First-principles data

ordered Ba0.5Sr0.5Pt4B (P6/mmm), neutral antisite Pt on the B sublattice, 36-atom cell; PBEsol; N(E) within ~0.4 eV of E_F 0.530 states/eV per atom
V2W5C2N5 (P3m1); HISS; N(E) within ~0.4 eV of E_F 0.245 states/eV per atom
Ba2AuCuAs2 (P-6m2), Pb substituting for Cu, 1 in 4; TM; N(E) within ~0.4 eV of E_F 0.279 states/eV per atom
Mo2Ni11PdZn2 (I4/mmm); BEEF-vdW; N(E) within ~0.4 eV of E_F 0.848 states/eV per atom; mixing enthalpy with respect to P4/mmm MoPd6Zn and P4/mmm MoNi6Zn 41.98 meV atom⁻¹
CaCu2O3 (Pmmn), Cl substituting for O (4-fold site), 1 in 24; PBEsol; N(E) within ~0.4 eV of E_F 0.269 states/eV per atom
ordered Hf0.25Zr0.75S0.25Te1.75 (P3m1), substitutional Y impurity at the Hf site, 1 in 4; SOGGA; N(E) within ~0.4 eV of E_F 0.288 states/eV per atom
Al1 Co2 Si2 (P-3m1), substitutional Ge impurity at the Si site, 1 in 18; BEEF-vdW; N(E) within ~0.4 eV of E_F 0.358 states/eV per atom
C1 Hf6 N2 (P-31m); HSE06; N(E) within ~0.4 eV of E_F 0.536 states/eV per atom
Ag1 Al4 Cu15 (P4/mmm); MS-B86bl; N(E) within ~0.4 eV of E_F 0.308 states/eV per atom
Al1 Ga2 Pt2 (P-3m1); LDA; N(E) within ~0.4 eV of E_F 0.207 states/eV per atom
Pt3SSe2Te3 (Cm), neutral Se vacancy (site 2 of 2), 27-atom cell; optB86b-vdW; N(E) within ~0.4 eV of E_F 0.368 states/eV per atom
B2 Si1 Ta5 (Fmmm), substitutional Ge impurity at the Si site, 1 in 4; MS1; N(E) within ~0.4 eV of E_F 0.330 states/eV per atom
Au1 Y2 Zn5 (P21/m), neutral antisite Y on the Au sublattice, 32-atom cell; r2SCAN+SOC; N(E) within ~0.4 eV of E_F 0.518 states/eV per atom
Fe1 P1 Re1 (Pnma); LDA; N(E) within ~0.4 eV of E_F 0.564 states/eV per atom
Mg1 Y1 Zn11 (P1), close pair; vdW-DF; N(E) within ~0.4 eV of E_F 0.243 states/eV per atom
C3 Ta2 Ti1 (P-3m1), substitutional Cl impurity at the C site (site 4 of 4), 1 in 24; HSE06; N(E) within ~0.4 eV of E_F 0.190 states/eV per atom
Ru1 Y1 Zn2 (I4/mmm), neutral Ru monovacancy, 32-atom cell; WC; N(E) within ~0.4 eV of E_F 0.416 states/eV per atom
B4 Cr1 Fe1 Nb4 (P4/m); PBEsol+SOC; N(E) within ~0.4 eV of E_F 0.431 states/eV per atom; maximum spin magnetic moment on a single atom 1.680 μB; maximum absolute local orbital moment 0.052 μB; mixing enthalpy with respect to P4/mbm Nb2FeB2 and P4/mbm Nb2CrB2 -3.625 meV atom⁻¹
NbRhCo4 (F-43m), neutral N interstitial, 24-atom cell; PBEsol; N(E) within ~0.4 eV of E_F 1.309 states/eV per atom; spin polarization around the Fermi energy -43.54 %; net magnetic moment of the simulation cell (spin only) 19.24 μB; maximum spin magnetic moment on a single atom 1.375 μB
V4SiSb2 (C2/c), Ga substituting for Si, 1 in 4; HSE06; N(E) within ~0.4 eV of E_F 0.525 states/eV per atom
Al2 Pd1 Pt1 Zr2 (P-6m2), neutral antisite Al on the Zr sublattice, 36-atom cell; r2SCAN; N(E) within ~0.4 eV of E_F 0.547 states/eV per atom
Se8 Sn2 Ta1 Ti1 (C2/m), neutral Se monovacancy (site 1 of 4), 24-atom cell; SCAN+rVV10; N(E) within ~0.4 eV of E_F 0.358 states/eV per atom
Na16Ba6N (Im-3m), neutral Na vacancy (6-fold site), 46-atom cell; r2SCAN; N(E) within ~0.4 eV of E_F 0.752 states/eV per atom
C8 Mo1 Si5 W2 (R3m), substitutional Ge impurity at the C site (site 1 of 8), 12.5% Ge; rSCAN; N(E) within ~0.4 eV of E_F 0.378 states/eV per atom